Q: What does MACE-MPA-0 (machine-learned potential) give for tetragonal Zn2CuPd3 (P4/mmm) (remark: doubtful: the cell is unstable against strain in DFT)?
A: The bulk modulus is 137 GPa.

Task: estimate the DFT-PBEsol result for cubic Al8Rh3Ni (Pm-3m).
Answer: bulk modulus 130 GPa